Computed values

At the r²SCAN level, tetragonal ScRh2PdB (space group P4/mmm, No. 123) shows a principal EFG component V_zz at the Sc site of -0.75 ×10²¹ V/m², a quadrupole asymmetry parameter for scandium of 0.00, a magnitude of the Sc quadrupole coupling constant of 3.98 MHz, a highest NQR transition frequency for Sc of 0.854 MHz, a principal EFG component V_zz at the Rh site of 4.55 ×10²¹ V/m² and a quadrupole asymmetry parameter for rhodium of 0.58.

At the r²SCAN+SOC level, cubic MoCr (space group Pm-3m, No. 221) shows an orbital magnetic moment of molybdenum with spins along the a axis of -0.007 μB.

At the r²SCAN+rVV10 level, tetragonal YMgBi2 (space group P4/nmm, No. 129) shows an average atomic basin volume of yttrium from Bader analysis of 18.9 Å³, an average atomic basin volume of magnesium from Bader analysis of 8.1 Å³ and an average atomic basin volume of bismuth from Bader analysis of 41.8 Å³.

At the r²SCAN level, trigonal Ba3SrPt2O9 (space group P-3m1, No. 164) shows an elastic constant C11 of 204 GPa, an elastic constant C12 of 90.1 GPa, an elastic constant C13 of 87.7 GPa, an elastic constant C33 of 147 GPa, an elastic constant C44 of 68.0 GPa and an elastic constant C14 of -10.4 GPa.

According to r²SCAN+rVV10, monoclinic AgSbTeSe (space group Cm, No. 8) has an average Ag Bader charge of 0.33 e, an average Sb Bader charge of 0.68 e, an average Te Bader charge of -0.35 e and an average Se Bader charge of -0.66 e.

According to r²SCAN, tetragonal Y2Pt4In3Si (space group P-4m2, No. 115) has an unscreened Drude plasma energy of 3.95 eV, a minimum Drude plasma frequency over polarization directions of 2.30 eV, a lowest plasmon energy ħω_pl of 13.45 eV, a plasmonic figure of merit −ε′/ε″ at 633 nm of 0.34, a solar absorptance α_s (opaque) of 41 % and a visible light transmittance of a 10 nm film of 32 %.

At the r²SCAN+U level, trigonal BiCoPtO6 (space group P-31c, No. 163) shows an optical reflectivity R at 450 nm of 21 %, an optical reflectivity R at 550 nm of 16 %, an optical reflectivity R at 633 nm of 15 % and an optical reflectivity R at 650 nm of 17 %.

At the r²SCAN level, Mg6GaSn (space group Amm2) shows a principal EFG component V_zz at the Ga site of 4.93 ×10²¹ V/m², a quadrupole asymmetry parameter for gallium of 0.11, a magnitude of the Ga quadrupole coupling constant of 20.4 MHz, a highest NQR transition frequency for Ga of 10.2 MHz, a principal EFG component V_zz at the Sn site of 4.38 ×10²¹ V/m² and a quadrupole asymmetry parameter for tin of 0.38.

At the r²SCAN level, cubic Y4SeS3 (space group Pm-3m, No. 221) shows an electronic DOS at the Fermi energy of 0.46 per eV per atom.

According to HSE, C5H7N3 (space group P212121) has a calculated direct band gap of 4.38 eV and a calculated fundamental gap including spin–orbit effects of 4.29 eV.

At the r²SCAN level, monoclinic SrCr5S8 (space group Cm, No. 8) shows a volume per atom of 18.2 Å^3/atom.

According to HSE, trigonal RbPbPmCl6 (space group P-31c, No. 163) (remark: 4f levels left out) has a calculated direct band gap of 5.70 eV.

At the r²SCAN+U level, monoclinic Ho2NiB4O10 (space group P21/c, No. 14) shows a N_V (300 K) of 2.1e+20 per cm³, a separation of the two highest valence bands in the VBM spin channel of 0.00 eV and an energy separation between the spin-up and spin-down valence-band maxima of 0.40 eV.

At the r²SCAN+rVV10 level, triclinic C12H20CuN12Na2O18 (space group P-1, No. 2) shows a local magnetic moment on Cu of 0.68 μB.

At the r²SCAN shifted to the HSE06 gap level, orthorhombic Y3RuO7 (space group C2221, No. 20) shows a long-wavelength limit of the optical refractive index n_∞ of 2.25, an electronic contribution to the dielectric constant of 5.06, a n(589 nm) of 2.41, a Δn (long-wavelength limit) of 0.058, an optical birefringence at 589 nm of 0.061 and an optical absorption edge at 1 μm⁻¹ (direct transitions only) of 2.59 eV.

At the r²SCAN+U+rVV10 level, V3ICl7 (space group P3m1) shows a formation energy per atom of -1.39 eV per atom.

At the r²SCAN+rVV10 level, trigonal Ta2NbSe4S2 (space group P3m1, No. 156) shows a volume per atom of 22.1 Å^3/atom.

According to r²SCAN, orthorhombic LiSeH (space group Ama2, No. 40) has an average electron effective mass of 0.47 mₑ.

According to r²SCAN+U, EuFe4Cm3O12 (space group Pm) has a local magnetic moment on Eu of 6.00 μB.

At the r²SCAN+rVV10 level, orthorhombic yttrium diselenide (space group Immm, No. 71) shows a principal EFG component V_zz at the Y site of 1.44 ×10²¹ V/m² and a quadrupole asymmetry parameter for yttrium of 0.56.

According to r²SCAN+rVV10, TeSeF (space group P-1) has a wavelength of the dip in R(λ) of 460 nm and a R_min at the reflectivity dip of 39 %.

At the r²SCAN level, orthorhombic MgGa2 (space group Pbam, No. 55) shows a minimum Ga–Ga interatomic distance of 2.54 Å and a nearest-neighbour bond length d(Mg–Ga) of 2.77 Å.

According to r²SCAN, SrMgZn2Ga (space group Imm2) has a wavelength of the dip in R(λ) of 390 nm and a R_min at the reflectivity dip of 50 %.

According to r²SCAN+rVV10, orthorhombic Ba2AuS3 (space group Immm, No. 71) has an ε_2 at 3 eV excluding the intraband (Drude) term of 2.9 and an ε_2 at 5 eV excluding the intraband (Drude) term of 5.0.

At the r²SCAN+rVV10 level, monoclinic SbAsP2 (space group Cm, No. 8) shows a m_h at 13° to [001] of 0.11 mₑ, a b-axis hole effective mass of 0.19 mₑ and an effective mass of holes at 13° to the bc-plane normal of 2.1 mₑ.

At the HSE level, monoclinic Nb2Si2O8(SO4) (space group Cc, No. 9) shows a calculated direct band gap of 4.88 eV and a calculated fundamental gap including spin–orbit effects of 4.81 eV.

At the r²SCAN level, tetragonal ScPd7Si2 (space group I4/mmm, No. 139) shows an optical reflectivity R at 450 nm of 58 %, an optical reflectivity R at 550 nm of 56 %, an optical reflectivity R at 633 nm of 56 % and an optical reflectivity R at 650 nm of 56 %.

According to r²SCAN+rVV10, orthorhombic Ba2SnBi2 (space group Cmc21, No. 36) has a per-atom electron population of the occupied Ba(5p) states of 6.0, an occupied Ba 5p band centre relative to the VBM of -14.13 eV, a per-atom electron population of the occupied Sn(5s) states of 1.7, an occupied Sn 5s band centre relative to the VBM of -7.09 eV, a per-atom electron population of the occupied Sn(5p) states of 2.7 and a per-atom electron population of the occupied Bi(6s) states of 1.8.

At the r²SCAN level, trigonal BaRuPoO6 (space group P312, No. 149) shows a principal EFG component V_zz at the Ba site of -10.6 ×10²¹ V/m², a quadrupole asymmetry parameter for barium of 0.00, a magnitude of the Ba quadrupole coupling constant of 60.4 MHz, a highest NQR transition frequency for Ba of 30.2 MHz, a principal EFG component V_zz at the Ru site of -0.41 ×10²¹ V/m² and a quadrupole asymmetry parameter for ruthenium of 0.00.

According to r²SCAN, monoclinic NaAlH3BP2O10 (space group C2/c, No. 15) has a formation energy per atom of -2.28 eV per atom.

According to r²SCAN+rVV10, monoclinic Ag2OsCl4F2 (space group C2/m, No. 12) has a conduction-band effective mass along b of 7.5 mₑ, an electron mass 24° off the [10−1] direction of 8.1 mₑ and an electron mass 10° off the [101] direction of 22 mₑ.

According to r²SCAN, orthorhombic ZrPd2Pt (space group Cmcm, No. 63) has a Zr-4d N(E_F) per eV per Zr atom of 0.26, a Pd-4d N(E_F) per eV per Pd atom of 0.16 and a Pt-5d N(E_F) per eV per Pt atom of 0.14.